Simulation summary

At the r2SCAN molecular dynamics level, a struck Al lattice atom in cubic AlSb in #216 (bonded to 4 Sb, 144-atom cell at 0 K, kicked about 3° off [100], 53° from pointing at a bonded neighbour, on a line that passes 2.0 Å from the Sb atom 4.7 Å ahead, one trajectory after a recoil of 14.3 eV) shows a recoil atom kinetic energy after 36.54 fs of 8.65 eV, a recoil atom kinetic energy after 53.52 fs of 2.96 eV, a recoil atom kinetic energy after 83.16 fs of 0.61 eV, a recoil atom kinetic energy after 119.83 fs of 0.20 eV, a recoil atom kinetic energy after 183.13 fs of 0.11 eV and a recoil atom kinetic energy after 270.79 fs of 0.62 eV.